DFT results

aminated monoclinic HfO2(001), with 3.8 bridging NH2 and 3.8 bridging OH per nm², then modified (added HCl: 1.9 per nm²), recoil ejection of Cl from the surface, individual trajectory of chlorine recoiling perpendicularly outward from 0.96 Å below the slab's highest atom, initial kinetic energy 6.975 eV, 2 Cl–Hf bonds to the surface, 0 K, 1.06 nm² cell by r2SCAN molecular dynamics -> restoring force on Cl at 65.68 fs 0.74 eV/Å, restoring force on Cl at 77.68 fs 0.68 eV/Å, restoring force on Cl at 89.68 fs 0.63 eV/Å, restoring force on Cl at 101.68 fs 0.56 eV/Å